Calculated properties

| formula | space group | functional | electronic DOS at the Fermi energy [per eV per atom] |
|---|---|---|---|
| Ga3 Zn1 Zr2 | R3̄m | DFT (r2SCAN) | 0.46 |
| Ga3 Ge1 | I4/mmm | DFT (r2SCAN) | 0.37 |
| InGa2Te4 | I-42m | r2SCAN+rVV10 | 0.34 |
| Mn1 N3 Ra3 | P6₃/m | r2SCAN+rVV10 | 0.27 |
| As2 Ce1 Mg1 Ni2 | P3̄m1 | DFT (r2SCAN) | 0.65 |
| Bi2 Co1 Ti6 | P6̄2m | DFT (r2SCAN) | 0.54 |
| Zr3AuS | Cmcm | DFT (r2SCAN) | 0.86 |
| Ba4 Nb3 O12 | P6₃mc | DFT (r2SCAN) | 0.34 |